Calculated properties

When Bi1 I1 Se1 (Pnma, no. 62) is calculated with r²SCAN, the hole mass (harmonic mean over directions) is 1.229 m_e. When the neutral point defect Si_Mg in Mg1 Rh2 Si1 (Fm-3m, no. 225) (32-atom cell, from the pure elements) is calculated with LDA (remark: doubtful: it includes the strain energy of another functional's geometry), the formation energy is 0.38 eV. When the neutral point defect Vac_Pt (site 2 of 4) in Mn2 Pt9 Sn1 (P4/mmm, no. 123) (24-atom cell) is calculated with PBEsol+DMFT, the largest lasting moment of a d shell in the paramagnet is 4.025 μB and the largest instantaneous moment of a d shell is 4.119 μB. We ran GGA-PBEsol on a (110) slab of ordered Cd0.5Hg0.5Se0.5Te0.5 (Pmc2_1, no. 26) (7.7 Å film) and found that its electron affinity is 4.29 eV. When a (010)-oriented film of Ru1 Ta1 (about 10 Å thick, with Co for the outermost Ru) is calculated with optB86b-vdW+SOC, the net magnetic moment is 0.19 μB per atom. We ran GGA-PBEsol on Ca1 O6 Te1 Zn2 (R3, no. 146) and found that its bulk modulus is 138 GPa. We ran LDA on the (010) surface of MnAl2 (Fddd) (5.9 Å film) and found that its work function is 4.69 eV. We ran r2SCAN+D3(BJ)-ATM on Au5 Zn2 (C2/c, no. 15) (remark: doubtful: it includes the strain energy of another functional's geometry) and found that its formation energy is -0.14 eV per atom.